Simulation summary

PBEsol run on Sr₂Co₂O₅ [#123] finished: magnetic moment = 0.36 μB per atom
HSE06 run on BaCaMn₄Sb₄ [#6] finished: magnetic moment = 1.58 μB per atom
WC run on Fe₃Pt₂Pd [#123], uud state finished: magnetic moment = 0.53 μB per atom
rVV10 run on V₂MoS₆ [#2], fixed V₂MoSe₆ cell finished: magnetic moment = 0.17 μB per atom